DFT results

1. α-Al2O3, Nb_Al center, charge +1, spin 1/2, about C1 symmetry, nucleus: Nb with 6 O at 1.90 to 2.09 Å, part of the defect and with the most spin: r2SCAN on HSE06 geometries (remark: transition-metal guests' couplings missed their lab check; much of the isotropic part may be the PAW potential's error; the PAW potential put a test molecule's isotropic part far off; the orbital term is left out, and may be large; in a test radical the isotropic part was over 25% off the all-electron value) isotropic ⁹³Nb hyperfine coupling a -281 MHz